Simulation summary

We ran r²SCAN+rVV10 shifted to the HSE06 gap on Sr2CuCl6 (P21/c) and found that its refractive index along the b axis at 589 nm is 1.79, its index of refraction at 589 nm along a principal axis tilted 21° from a is 1.83 and its index of refraction at 589 nm for light polarized 13° from the c-axis is 1.90.
We ran r²SCAN on SrZn₂ (P6₃/mmc) and found that its Drude plasma frequency is 4.04 eV, its rms band velocity at the Fermi level is 5.43 ×10⁵ m/s, its ρλ is 17.5 ×10⁻¹⁶ Ω m², its lowest plasma frequency ωp is 3.60 eV, its maximum plasma energy ħω_p is 4.24 eV and its figure of merit ρλ along the optimal transport axis is 16.5 ×10⁻¹⁶ Ω m².
When NdMnAsO (P4/nmm) is calculated with r²SCAN, the VB1–VB2 splitting in the spin channel of the VBM is 0.00 eV.
When Na₅HF₄ (R3̄m) is calculated with HSE, the computed E_gap is 4.84 eV.